Compound, Symmetry, Case, Functional, Remark, "Binding energy Eb between the vacancy and the I interstitial (zero-point vibrations omitted, positive if binding is favourable) [eV]", "I–vacancy binding energy (relative to interstitial I, positive for attraction, with r2SCAN ZPE correction) [eV]"
titanium silicide TiSi₂, "Cmcm, #63", "I bound to the Ti vacancy, I coordination: 10 Si + 3 Ti, one Si relocated (Si site → Ti site)", r2SCAN+rVV10 on rescaled r2SCAN geometries, "not checked against measurements; the lowest interstitial has a host atom off its site, which may take a high barrier to reach; the small cell strains the interstitial, raising its energy", 3.27, 3.27